DFT results

CoAu2CuSn2 (C2/m)
functional: PBEsol
lattice constant a: 5.678 Å
lattice constant b: 12.78 Å
lattice constant c: 3.862 Å
density: 12.13 g/cm³
mean distance to the nearest neighbour: 2.655 Å
β of the conventional cell: 132.6 °

AlPGeS (No. 156), with the lattice vectors of AlPSiS
functional: LDA (VWN)
mean electron effective mass: 0.49 m_e